Calculated properties

## Ba2FeSbO6 [Fm-3m]
r²SCAN+U results
shear modulus: 93.2 GPa
Young's modulus: 233 GPa
Poisson ratio: 0.25
density: 6.82 g/cm³
hydrostatic bulk modulus: 157 GPa
universal anisotropy index: 0.32

## orthorhombic Ge5La3 [Fdd2]
r2SCAN results
shear modulus: 40.4 GPa
Young's modulus: 102 GPa
Poisson ratio: 0.26
density: 6.45 g/cm³
hydrostatic bulk modulus: 69.2 GPa
universal anisotropy index: 0.15

## tetragonal BaY2Zn3 [P4/mmm]
r2SCAN results
shear modulus: 25.7 GPa
Young's modulus: 65.0 GPa
Poisson ratio: 0.27
density: 5.52 g/cm³
hydrostatic bulk modulus: 46.2 GPa
universal anisotropy index: 0.48

## tetragonal Al2BaTe4 [P4/nbm]
r²SCAN+rVV10 results
shear modulus: 15.9 GPa
Young's modulus: 39.7 GPa
Poisson ratio: 0.25
density: 4.75 g/cm³
hydrostatic bulk modulus: 25.9 GPa
universal anisotropy index: 0.25